crystal; space group; system; functional; result
TiS3; P21/m; -; r2SCAN+rVV10; bulk modulus B 44 GPa
triclinic C18H32N4O4; P-1, triclinic; -; r2SCAN+rVV10; "average Bader volume per C atom 7.5 Å3; average Bader volume per H atom 6.5 Å3; average Bader volume per O atom 17.4 Å3; average Bader volume per N atom 13.4 Å3"
tetragonal Ca3Cu2Zn; P4/mmm, tetragonal; -; r2SCAN; resistivity × MFP, worst axis 10.2 ×10⁻¹⁶ Ω m²
Fr2RbTaTe4; I-42m; -; r2SCAN+rVV10 shifted to the HSE06 gap; "theoretical absorption threshold measured from the band-gap energy 0.02 eV; threshold energy for direct absorption of 10 per micrometer 2.58 eV; direct contribution to the absorption coefficient at 589 nm 0.00 per μm; η_max of an ideal 0.5 μm thick solar cell (direct transitions only) 19.3 %"
hexagonal La3Mg3Pt2Cu; P-62m, hexagonal; -; r2SCAN; "shortest Mg–Cu bond length 2.75 Å; shortest Mg–Pt bond length 3.02 Å; shortest La–Pt bond length 3.10 Å"
monoclinic SrLaNiTaO6; Cm, monoclinic; -; HSE06; size of the largest magnetic moment inside any nickel atomic sphere 1.73 μB
orthorhombic TaC2H6SeCl5; Cmc21, orthorhombic; -; r2SCAN+rVV10; "average Bader charge of Ta 2.53 e; average Bader charge of C -0.23 e; average Bader charge of H 0.09 e; average Bader charge of Se 0.18 e; average Bader charge of Cl -0.55 e"
rhombohedral Ba2MgC6O6N6; R-3, rhombohedral; -; r2SCAN; "electron occupation of the 5p subshell per barium atom 6.0; occupied Ba 5p band center relative to the valence band maximum -10.40 eV; electron occupation of the 2p subshell per carbon atom 1.8; occupied C 2p band center relative to the valence band maximum -6.05 eV; electron occupation of the 2p subshell per oxygen atom 4.9; occupied O 2p band center relative to the valence band maximum -2.86 eV"
tetragonal CsK2PaF8; I-4m2, tetragonal; -; r2SCAN; cell volume per atom 19.1 A^3/atom
tetragonal Sc2CoPt; P4/mmm, tetragonal; -; r2SCAN; "N_3d(E_F) of Sc in states/(eV·Sc atom) 0.33; N_3d(E_F) of Co in states/(eV·Co atom) 0.10; N_5d(E_F) of Pt in states/(eV·Pt atom) 0.12"
C2H4N6O2; C2/c; -; r2SCAN+rVV10; "density-of-states mass of conduction electrons 13 m0; CB effective density of states at room temperature 1.1e+21 cm^-3; energy distance from the lowest conduction band to the next 0.00 eV; hole effective mass m_p* 2.5 m0; m_h* (DOS) 2.4 m0; N_V (300 K) 9.2e+19 cm^-3"
orthorhombic TiNb5; Cmmm, orthorhombic; -; r2SCAN; "unscreened free-carrier plasma energy ħω_p 6.35 eV; unscreened plasma energy (minimum over polarisation directions) 5.89 eV; lowest plasmon energy 10.57 eV; plasmonic figure of merit −ε′/ε″ at 633 nm 0.27; fraction of incident sunlight absorbed by an opaque specimen 31 %; VLT (10 nm film) 25 %"
Ni2MnAl; I4/mmm; -; r2SCAN; "average Bader volume per Ni atom 15.3 Å3; average Bader volume per Mn atom 10.9 Å3; average Bader volume per Al atom 6.4 Å3"
tetragonal HfZnGe2; P4/nmm, tetragonal; -; r2SCAN; "electron occupation of the 5d subshell per hafnium atom 3.3; normalized first moment of the occupied Hf 5d projected density of states about E_F -3.22 eV; electron occupation of the 3d subshell per zinc atom 9.9; normalized first moment of the occupied Zn 3d projected density of states about E_F -8.44 eV; electron occupation of the 4s subshell per germanium atom 1.4; normalized first moment of the occupied Ge 4s projected density of states about E_F -9.27 eV"
Fe4Rh2Ir3; C2/m; -; r2SCAN; "shortest Fe–Ir bond length 2.60 Å; shortest Fe–Rh bond length 2.60 Å"
monoclinic SbAsO4; P21/c, monoclinic; 121Sb Mössbauer effect; r2SCAN; "Sb isomer shift relative to InSb -8.19 mm/s; nuclear quadrupole coupling constant of antimony 11.43 mm/s; EFG tensor eigenvalue V_zz for Sb -26.1 ×10²¹ V/m²; EFG asymmetry parameter η at the Sb site 0.34"
orthorhombic TlBaVO4; Pnma, orthorhombic; -; r2SCAN; r²SCAN bandgap excluding SOC 3.83 eV
tetragonal TiNb2Ge2; P4/mbm, tetragonal; -; r2SCAN; "stiffness coefficient c11 308 GPa; stiffness coefficient c12 113 GPa; stiffness coefficient c13 113 GPa; stiffness coefficient c33 292 GPa; stiffness coefficient c44 127 GPa; stiffness coefficient c66 103 GPa"
monoclinic Bi2AlSe4Br; C2/m, monoclinic; -; r2SCAN+rVV10; "average Bader charge of Bi 1.19 e; average Bader charge of Al 2.20 e; average Bader charge of Se -0.98 e; average Bader charge of Br -0.64 e"
trigonal Ti4Al2CO; P-3m1, trigonal; -; r2SCAN; "EFG tensor eigenvalue V_zz for Al -4.15 ×10²¹ V/m²; EFG asymmetry parameter η at the Al site 0.00; modulus of the aluminum nuclear quadrupole coupling e²Qq/h 14.7 MHz; max. NQR freq. (Al) 4.41 MHz; EFG tensor eigenvalue V_zz for C 0.38 ×10²¹ V/m²; EFG asymmetry parameter η at the C site 0.00"
orthorhombic Pd3B; Imm2, orthorhombic; -; r2SCAN; "400–700 nm absorption cross section per volume of a sphere in water in the small-particle limit 20 μm²/μm³; 700–1350 nm absorption cross section per volume of a sphere in water in the small-particle limit 4.6 μm²/μm³"
rhombohedral BaSr2TeO6; R-3, rhombohedral; -; r2SCAN; "electron occupation of the 2p subshell per oxygen atom 5.2; occupied O 2p band center relative to the valence band maximum -1.70 eV"
rhombohedral Mg2AgZn3; R-3m, rhombohedral; -; r2SCAN; "average Bader volume per Mg atom 6.8 Å3; average Bader volume per Ag atom 26.0 Å3; average Bader volume per Zn atom 20.1 Å3"
orthorhombic Rb2NbI2Cl4; Fmmm, orthorhombic; -; r2SCAN+rVV10; "average Bader charge of Rb 0.87 e; average Bader charge of Nb 2.04 e; average Bader charge of I -0.55 e; average Bader charge of Cl -0.67 e"
Rb2LiCrCl6; P-3m1; -; HSE06; theoretical E_g 4.12 eV
monoclinic Ca2P6O17; P21, monoclinic; -; r2SCAN+SOC; "spin splitting ΔE_VB 0.00 meV; spin splitting of the conduction band 0.00 meV"
orthorhombic YNiGaAl3; Cmcm, orthorhombic; -; r2SCAN; "stiffness coefficient c44 46.4 GPa; stiffness coefficient c55 83.7 GPa; stiffness coefficient c66 67.0 GPa"
triclinic Ba2Fe3HP6O22; P-1, triclinic; -; r2SCAN+U; "electron occupation of the 3p subshell per phosphorus atom 1.1; occupied P 3p band center relative to the valence band maximum -5.18 eV; electron occupation of the 2p subshell per oxygen atom 5.1; occupied O 2p band center relative to the valence band maximum -2.87 eV"
monoclinic FrKSnO3; C2/c, monoclinic; -; r2SCAN; "E above hull 0.0 meV/atom; crystallographic density D_x 5.93 g cm⁻³; E_form (SOC) -1.746 eV per atom"
rock-salt calcium polonide; -; -; r2SCAN+rVV10; CBM effective mass 0.36 m0
tetragonal BaYCuCoO5; P4mm, tetragonal; -; r2SCAN+U; conduction-band effective mass parallel to the ab plane 0.68 m0
cubic Hg3Tl; Pm-3m, cubic; -; r2SCAN; "electron occupation of the 5d subshell per mercury atom 10; normalized first moment of the occupied Hg 5d projected density of states about E_F -7.26 eV; electron occupation of the 6s subshell per thallium atom 2.0; normalized first moment of the occupied Tl 6s projected density of states about E_F -6.19 eV; electron occupation of the 6p subshell per thallium atom 2.1; normalized first moment of the occupied Tl 6p projected density of states about E_F -3.56 eV"